r²SCAN predicts that an O atom (bonded to 1 In, 1 Ga and 2 Zn; to 1 In, 1 Ga and 1 Zn without the defect; 3.64 Å from the defect) at an O vacancy (charge 0; the missing O was bonded to 2 In, 1 Ga and 1 Zn; nearest metals Zn at 1.7 Å, In at 2.1 Å, In at 2.1 Å, Ga at 2.5 Å and In at 3.3 Å) in a-InGaZnO (In:Ga:Zn = 1:2:1) (remark: such values missed their lab check; a learned potential made the glass) has a quadrupole coupling C_Q of ¹⁷O of 1.92 MHz and a field-gradient asymmetry η of 0.52. PBE0-D3(BJ)//ωB97X-D3(BJ) predicts that the gas-phase protolysis Hf(N(CH3)2)3Cp + N2H4 → Hf(N(CH3)2)2(NH2NH)Cp + HN(CH3)2 (remark: the same calculation in ωB97M-V missed its lab check on activation energies) has an activation enthalpy at 298 K (from separated reactants, singlet path) of 12.0 kJ/mol.